1. hydroxylated monoclinic HfO₂(1̄11) slab carrying 2.3 terminal OH groups, 2.3 bridging OH groups and 2.3 H₂O molecules per square nanometer of surface, O atom (bonded to C; accepting 2 H bonds from O) of intact adsorbed hexafluoroacetylacetone (enol), surface coverage 0.76 nm⁻²: r²SCAN+rVV10 (remark: at best metastable, as a reacted form is lower; a bond of the surface opens) O–C bond length 1.27 Å, shortest accepted hydrogen-bond distance r(H···A) with O as donor 1.64 Å, vertical offset Δz from the highest non-H atom of the pre-adsorption surface 1.7 Å